monoclinic NiZnBi2O6 in P2_1/c by r2SCAN+U → density of states at the Fermi level 0.079 per eV per atom
monoclinic AuPtCa4 in C2/c by r2SCAN → density of states at the Fermi level 0.52 per eV per atom
Sr2Pd4AgSn3 in P-4m2 by r2SCAN → density of states at the Fermi level 0.46 per eV per atom
tetragonal Pd12HfLa3 in P4/mmm by r2SCAN → density of states at the Fermi level 0.21 per eV per atom